Simulation summary

| compound | case | functional | remark | transition level above valence band of orthorhombic HfO2 (+1/-1) [eV] |
|---|---|---|---|---|
| near-interface H interstitial in the o-HfO2(100)/a-SiO2 stack | 4.0 Å into the orthorhombic HfO2 from interface 2, bonded to 1 O at charge +1, bonded to 3 Hf at charge -2 | r²SCAN | one site in one model; the same calculation in HSE06 missed its lab check | 2.96 |